The antiphase boundary with (110) as its boundary plane in zinc selenide (space group F-43m, no. 216) (with in-plane displacement from the ideal configuration, n-type, carrier density 2×10²⁰ cm⁻³) was studied in PBEsol on r2SCAN geometries (remark: not checked against measurements), where its fault energy per unit area equals 1712 mJ/m². Within PBEsol on r2SCAN geometries, the I1-type BSF on (0001) in indium nitride (space group P63mc, no. 186) (3% tensile strain normal to the plane, including the work done against the constant normal stress) (remark: not checked against measurements) is found to have a fault energy per unit area of 24.1 mJ/m².